Computed values

tetragonal Mn2FeGeN [P4/mmm, No. 123] | r²SCAN | zz component of the Ge electric-field-gradient tensor in its principal axis system: 4.10 ×10²¹ V/m² | η of the EFG at Ge: 0.43 | Ge quadrupolar coupling constant CQ (absolute value): 19.4 MHz | highest nuclear quadrupole resonance frequency of germanium: 3.19 MHz | zz component of the N electric-field-gradient tensor in its principal axis system: -0.57 ×10²¹ V/m² | η of the EFG at N: 0.52